Simulation summary

- hexagonal Sr2Zn6Ga3 (space group P-62m): DFT (PBEsol) volume per atom 20 Å³/atom